Computed values

r2SCAN+rVV10 run on amorphous SiO₂ with 4.1 OH/nm², reaction [C6H14Si]H* + RuO4 → [C6H14Si]ORuO2(OH)* at a full inhibitor layer of butyl(dimethylamino)dimethylsilane (bound by SiMe2(nBu)(NMe2) + H* → SiC6H15* + C2H7N; 2.1 per nm²), lateral cell area: 1.45 nm² (remark: not checked against measurements; one patch of a glass that a learned potential made; the slab has a lower form) finished: transition-state level, with the zero of energy at the separated reactants = 0.49 eV, activation barrier from the adsorbed state = 1.09 eV, reaction energy from the separated reactants to the adsorbed products = -1.21 eV
r2SCAN+rVV10 run on amorphous Si3N4 with 4.3 NH2 and 4.3 NH per nm², reaction N-[C2H6ClSi]* + Hf(NMe2)4 → N-Hf(NMe2)3* + [C2H6ClSi]NMe2 (Hf(NMe2)4 = tetrakis(dimethylamido)hafnium) at a full inhibitor layer of dichlorodimethylsilane (bound by SiMe2Cl2 + H* → SiC2H6Cl* + HCl; 2.6 per nm²), less one molecule per cell,, 1.16 nm² cell (remark: not checked against measurements; a higher saddle may lie on the way; an unconfirmed saddle; its edge-sharing tetrahedra may be unusually reactive; one patch of a glass that a learned potential made; the slab has a lower form) finished: transition-state level, with the zero of energy at the separated reactants = 2.04 eV, activation barrier from the adsorbed state = 2.94 eV
optB88-vdW//r2SCAN+rVV10 run on clean Ru(0001), reaction AlMe3 → AlMe2* + Me* (AlMe3 = trimethylaluminium) at a full inhibitor layer of bis(dimethylamino)dimethylsilane (bound by SiMe2(NMe2)2 → SiC6H17N2* + ½ H2; 1.9 per nm²), less one molecule per cell,, lateral cell area: 1.57 nm² (remark: not checked against measurements; an unconfirmed saddle) finished: transition-state level, with the zero of energy at the separated reactants = -1.79 eV